MnRu5Sn6 in C2/m | HSE06 | magnetic moment: 0.6 μB/atom
SrPd2Si2 in P4/nmm, strained +3.38% in shear between [001] and [110] | HLE17 | density of states within about 0.2 eV of the Fermi level: 0.454 states/eV per atom
In2Al5As4Sb3 in R3m | HSE06 | calculated band gap: 0.3 eV
Cr2W5 in C2/m, +2.4% biaxial strain in the (010) plane, other dimensions held | PBEsol | calculated band gap: 0.0 eV